Calculated properties

Mg-doped (11-22)[1-100] symmetric tilt GB in hcp Ru, substituting for Ru 2.3 Å from the boundary plane, one solute atom per 0.95 nm² | DFT (r2SCAN) (remark: this method missed its lab check) | E_seg relative to a substitutional site in bulk Ru (negative if bound) -0.19 eV